Within rev-vdW-DF2, Fe2CoNi2 in Cm (remark: doubtful: it includes the strain energy of another functional's geometry) is found to have a formation energy per atom of 0.01 eV per atom.
Within r²SCAN, Al4As3P in Cm (remark: doubtful: it includes the strain energy of another functional's geometry) is found to have a formation energy per atom of -0.65 eV per atom.
Ge2BiSbTe5 in #8 was studied in PET-MAD-S 1.6 (machine-learned potential), where its formation energy per atom equals -0.08 eV per atom.
Within LDA, ordered In0.5Ga0.5BN2 in #6 (remark: doubtful: it includes the strain energy of another functional's geometry) is found to have a formation energy per atom of -0.52 eV per atom.
Within SevenNet-0 (machine-learned potential), InPd2Sr2 in #15 is found to have a formation energy per atom of -0.67 eV per atom.
Pb3SeTe2 in #139 was studied in MACE-MPA-0 (machine-learned potential), where its formation energy per atom equals -0.46 eV per atom.
NiIrRuPdSi8 in #10 was studied in GGA-PBEsol, where its formation energy per atom equals -0.43 eV per atom.
rock-salt GeTe in Fm-3m was studied in GGA-PBE (remark: doubtful: it includes the strain energy of another functional's geometry), where its formation energy per atom equals -0.04 eV per atom. When GeTe (R3m) is measured, the formation enthalpy is -7.8 kcal/mol (298 K).